Computed values

When (1-ethyl-1,4-cyclohexadiene)(ethylbenzene)ruthenium adsorbed on a full inhibitor layer of 3-hexyne (bound by hexyne → C6H9* + ½ H2; 2.7 per nm²), less one molecule per cell, on bare Cu(111) (1.48 nm² cell) is calculated with optB88-vdW//r²SCAN+rVV10 (remark: not checked against measurements), the E_ads of the molecule (negative = bound) is -1.27 eV.
We ran optB88-vdW//r²SCAN+rVV10 on the reaction Ru(acac)2(CO)2 → RuC12H14O6* (in which the surface's O-H bond parts; Ru(acac)2(CO)2 = bis(acetylacetonato)dicarbonylruthenium) on (0001) surface of wurtzite CoO bearing 5.7 bridging OH groups per square nanometre, representing cobalt native oxide (simulation cell cross-section 1.40 nm²) (remark: not checked against measurements; this method nearly closes the oxide's gap) and found that its ΔE_rxn (separated reactants → adsorbed products) is -1.47 eV.
We ran transition-state theory on rev-vdW-DF2//r²SCAN+rVV10 on the reaction O-[C3H9Si]* + MoCl5 → O-MoCl4* + [C3H9Si]Cl at a full inhibitor layer of (dimethylamino)trimethylsilane (bound by SiMe3(NMe2) + H* → SiC3H9* + C2H7N; 2.5 per nm²), less one molecule per cell, on hydroxylated SiO2(101) in the α-cristobalite phase with 4.9 single (Q³) silanol sites per nm² (surface cell area 1.63 nm², p = 10 Pa) (remark: not checked against measurements; an unconfirmed saddle; with estimated vibrations) and found that its log10[k(400 °C)/s⁻¹] for the adsorbed precursor state reacting is -8.8.
We ran transition-state theory on rev-vdW-DF2//r²SCAN+rVV10 on the reaction Ru(EtCp)(dmpd) → C14H19Ru* + H* (by C-H scission; Ru(EtCp)(dmpd) = (2,4-dimethylpentadienyl)(ethylcyclopentadienyl)ruthenium) at a full inhibitor layer of ethanol (bound by EtOH → C2H5O* + ½ H2; 5.7 per nm²), less one molecule per cell, on clean (0001) facet of Ru (surface cell area 1.57 nm², p = 10 Pa) (remark: not checked against measurements; the inhibitors move aside, over an unknown barrier; with estimated vibrations) and found that its Arrhenius activation energy at 250 °C, relative to the adsorbed state is 1.33 eV, its log10[k(250 °C)/s⁻¹] for the adsorbed precursor state reacting is 1.2, its log10 of the backward rate constant (s⁻¹) at 250 °C is 4.8 and its log10 of the fraction of impinging molecules that react at 250 °C is -13.7.
When the reaction MoH(C5H5)2* + H2 → MoH2(C5H5)2* + H* (with that H on an atom that held the fragment, and then MoC10H12 leaves to the gas) on amorphous Ta2O5 with 4.7 OH per nm², carrying the product of O-H* + MoCp2H2 → O-MoH(C5H5)2* + H2 (1.27 nm² cell, gas at 10 Pa) is calculated with transition-state theory on HSE06-D3(BJ)//r²SCAN+rVV10 (remark: not checked against measurements; one patch of a glass that a learned potential made; the precursor's own reaction is doubtful; the slab has a lower form), the activation energy from the local Arrhenius slope for gaseous product desorption at 250 °C is 1.47 eV and the lg(k_des/s⁻¹) for gaseous product desorption, T = 250 °C is 4.3.
We ran transition-state theory on rev-vdW-DF2//r²SCAN+rVV10 on the reaction O-[C3H9Si]* + LaCp3 → O-La(C5H5)2* + [C3H9Si]C5H5 (LaCp3 = tris(cyclopentadienyl)lanthanum) at a full inhibitor layer of (dimethylamino)trimethylsilane (bound by SiMe3(NMe2) + H* → SiC3H9* + C2H7N; 2.5 per nm²), less one molecule per cell, on a-HfO2 slab with 6.7 surface OH per nm² (surface cell area 1.19 nm², p = 10 Pa) (remark: not checked against measurements; a spectator ligand has slipped on or left its metal; one patch of a glass that a learned potential made; with estimated vibrations) and found that its log10 of the net rate per site in s⁻¹ at 150 °C, ignoring competing reactions is -19.8, its log10 of the net rate per site in s⁻¹ at 250 °C, ignoring competing reactions is -16.5 and its log10 of the net rate per site in s⁻¹ at 350 °C, ignoring competing reactions is -14.2.
We ran transition-state theory on rev-vdW-DF2//r²SCAN+rVV10 on the reaction Ru(EtCp)* + H2 → RuH* + EtCpH on amorphous WO3 with 4.1 OH per nm² (a model of tungsten's native oxide), carrying the product of O-H* + Ru(EtCp)(NC4H4) → O-Ru(EtCp)* + pyrrole (surface cell area 1.46 nm², p = 10 Pa) (remark: not checked against measurements; a lower path may exist; a structure isn't fully relaxed; includes a rearrangement of the surface; one patch of a glass that a learned potential made; the product can fall back, so it assumes a further step that takes 1 s; the reference surface relaxed to a lower form; with estimated vibrations) and found that its log10 of the net rate per site in s⁻¹ at 150 °C, ignoring competing reactions is -15.5, its log10 of the net rate per site in s⁻¹ at 250 °C, ignoring competing reactions is -14.7, its log10 of the net rate per site in s⁻¹ at 350 °C, ignoring competing reactions is -14.1 and its log10 of the net rate per site in s⁻¹ at 450 °C, ignoring competing reactions is -13.8.
We ran optB88-vdW//r²SCAN+rVV10 on the reaction Mo(NMe2)4 → C8H23MoN4* + H* (by C-H scission; Mo(NMe2)4 = tetrakis(dimethylamido)molybdenum) at a full inhibitor layer of aniline (bound by aniline → C6H6N* + ½ H2; 2.7 per nm²), less one molecule per cell, on clean (110) facet of W (simulation cell cross-section 1.48 nm²) (remark: not checked against measurements) and found that its ΔE_rxn (separated reactants → adsorbed products) is -1.50 eV.
We ran transition-state theory on r²SCAN+rVV10 on the reaction Ru(acac)3 → Ru(acac)2* + acac* (Ru(acac)3 = tris(acetylacetonato)ruthenium) on hydroxylated m-ZrO2(-111) with 4.5 × 10¹⁴ bridging OH/cm² (surface cell area 1.33 nm², p = 10 Pa) (remark: this method missed its lab check on sticking probabilities; a lower, reacted state exists; with estimated vibrations) and found that its log₁₀ of the Arrhenius prefactor for the surface reaction starting from the adsorbed state, in s⁻¹, at 250 °C is 11.5 and its log10[k(250 °C)/s⁻¹] for the adsorbed precursor state reacting is 3.5.
We ran transition-state theory on r²SCAN+rVV10 on the reaction Ru(tmm)(CO)3 → Ru(tmm)(CO)2* + CO (Ru(tmm)(CO)3 = tricarbonyl(trimethylenemethane)ruthenium) at a full inhibitor layer of aniline (bound by aniline + OH* → C6H6N* + H2O; 2.7 per nm²), less one molecule per cell, on native oxide of molybdenum, modeled as amorphous MoO3 with 4.1 OH per nm² (surface cell area 1.46 nm², p = 10 Pa) (remark: not checked against measurements; from a constrained structure, not a true saddle; one patch of a glass that a learned potential made; with estimated vibrations) and found that its Arrhenius activation energy at 250 °C, relative to the adsorbed state is 2.03 eV, its log₁₀ of the Arrhenius prefactor for the surface reaction starting from the adsorbed state, in s⁻¹, at 250 °C is 14.0, its log10[k(250 °C)/s⁻¹] for the adsorbed precursor state reacting is -5.5 and its log10 of the fraction of impinging molecules that react at 250 °C is -14.6.
We ran transition-state theory on rev-vdW-DF2//r²SCAN+rVV10 on (ethylcyclopentadienyl)(pyrrolyl)ruthenium adsorbed on bare cubic TaN(100), distorted (simulation cell cross-section 1.54 nm²) (remark: not checked against measurements; a structure isn't fully relaxed; its electronic state is in doubt; the adsorbed molecule has a nearly broken bond; the ideal slab's distortion is peculiar to this cell) and found that its molecular desorption activation energy from the local Arrhenius slope at 250 °C is 2.83 eV, its log10 of the rate coefficient for molecular desorption in s⁻¹ at 150 °C is -15.6, its log10 of the rate coefficient for molecular desorption in s⁻¹ at 250 °C is -9.2, its log10 of the rate coefficient for molecular desorption in s⁻¹ at 350 °C is -4.8 and its log10 of the rate coefficient for molecular desorption in s⁻¹ at 450 °C is -1.7.
When the reaction Ru(EtCp)2 → C14H17Ru* + H* (by C-H scission, on the surface's metal atoms; Ru(EtCp)2 = bis(ethylcyclopentadienyl)ruthenium) at a full inhibitor layer of aniline (bound by aniline + OH* → C6H6N* + H2O; 3.8 per nm²), less one molecule per cell, on non-crystalline RuO2 skin on Ru(0001) carrying 3.8 OH groups per nm² (native oxide of ruthenium, modelled) (simulation cell cross-section 1.57 nm²) is calculated with r²SCAN+rVV10 (remark: its electronic state is in doubt; one patch of a glass that a learned potential made; other bonds change too; the inhibitors move aside, over an unknown barrier), the reacting C···H separation at the transition state is 1.29 Å, the reacting H···Ru separation at the transition state is 2.46 Å and the reacting C···Ru separation at the transition state is 2.19 Å.
When H2 adsorbed on Si(100)-(2×1), with one H on each dimer atom, carrying the product of Si-H* + RuCp2 → Si-Ru(C5H5)* + CpH (simulation cell cross-section 1.18 nm²) is calculated with r²SCAN+rVV10 (remark: not checked against measurements), the E_ads of the molecule (negative = bound) is -0.03 eV.
We ran r²SCAN+rVV10 on the reaction O-H* + Hf(MeCp)2Me(OMe) → O-Hf(MeCp)2(OMe)* + CH4 (Hf(MeCp)2Me(OMe) = methoxo(methyl)bis(methylcyclopentadienyl)hafnium) on a-Si2N2O surface with 1.7 NH2 nm⁻², 3.4 OH nm⁻² and 3.4 NH nm⁻² (simulation cell cross-section 1.18 nm²) (remark: its edge-sharing tetrahedra may be unusually reactive; one patch of a glass that a learned potential made; the slab has a lower form) and found that its length of the new Hf-O bond in the product is 2.02 Å.
When the reaction [O]* + Ru(tmm)(CO)3 → [O]Ru(tmm)(CO)2* + CO (Ru(tmm)(CO)3 = tricarbonyl(trimethylenemethane)ruthenium) at a full inhibitor layer of acetic acid (bound by AcOH → C2H3O* + O* + ½ H2; 3.9 per nm²), less one molecule per cell, on clean (110) facet of Mo (surface cell area 1.54 nm², p = 10 Pa) is calculated with transition-state theory on optB88-vdW//r²SCAN+rVV10 (remark: not checked against measurements; with estimated vibrations), the lg(k_des/s⁻¹) for gaseous product desorption, T = 250 °C is -0.2.
We ran HSE06-D3(BJ)//r²SCAN+rVV10 on the reaction O-H* + HfCl4 → O-HfCl3* + HCl at a full inhibitor layer of butanethiol (bound by BuSH + OH* → C4H9S* + H2O; 5.8 per nm²) on (0001) facet of hexagonal La2O3 bearing 10.0 hydroxyl (OH) groups per square nanometer (simulation cell cross-section 1.20 nm²) (remark: not checked against measurements; a higher saddle may lie on the way; from a constrained structure, not a true saddle; other bonds change too; the slab has a lower form; the surface has many forms, and lower ones may exist) and found that its transition-state level, with the zero of energy at the separated reactants is 1.45 eV, its ΔE‡ (from the adsorbed state) is 1.87 eV and its change in transition-state energy due to the inhibitor (inhibited − uninhibited, most favorable site on each) is 4.19 eV.
When the reaction [C9H21NO3Si]H* + Hf(NMe2)4 → [C9H21NO3Si]Hf(NMe2)3* + HNMe2 (Hf(NMe2)4 = tetrakis(dimethylamido)hafnium) at a full inhibitor layer of (3-aminopropyl)triethoxysilane (bound by APTES → SiC9H22NO3* + H*; 1.7 per nm²) on a-Si3N4 with 4.3 NH2/nm² and 4.3 NH/nm² (simulation cell cross-section 1.16 nm²) is calculated with optB88-vdW//r²SCAN+rVV10 (remark: not checked against measurements; an unconfirmed saddle; its edge-sharing tetrahedra may be unusually reactive; one patch of a glass that a learned potential made; the reference layer relaxed to a lower form; the slab has a lower form), the transition-state level, with the zero of energy at the separated reactants is -0.34 eV and the ΔE‡ (from the adsorbed state) is 0.94 eV.
We ran transition-state theory on optB88-vdW//r²SCAN+rVV10 on the reaction Ru(cymene)(chd) → Ru(chd)* + cymene* (Ru(cymene)(chd) = (1,3-cyclohexadiene)(p-cymene)ruthenium) at a full inhibitor layer of butanethiol (bound by BuSH → C4H9S* + ½ H2; 5.6 per nm²), less one molecule per cell, on bare TiN(100) (1.78 nm² cell, gas at 10 Pa) (remark: not checked against measurements; a surface atom is drawn up, over an unknown barrier; from a constrained structure, not a true saddle; its electronic state is in doubt; the reference layer relaxed to a lower form; with estimated vibrations) and found that its log10[k(250 °C)/s⁻¹] for the adsorbed precursor state reacting is -53.5.